DFT (r2SCAN) predicts that an O atom (bonded to 2 In, 1 Ga and 1 Zn; 3.29 Å from the defect) at an O vacancy (charge 0; the missing O was bonded to 1 In and 3 Zn; nearest metals Zn at 1.7 Å, Zn at 1.9 Å, In at 2.0 Å, Zn at 2.5 Å and Ga at 3.5 Å) in amorphous InGaZnO4 (remark: not checked against measurements; a learned potential made the glass; it may ionize in a larger cell; with the core hole its sign may differ) has an initial-state O 1s core-level shift (CLS) from the mean O binding energy in the defect-free film of -0.10 eV and an initial-state chemical shift of the O 1s XPS binding energy from the same atom's defect-free value of -0.50 eV.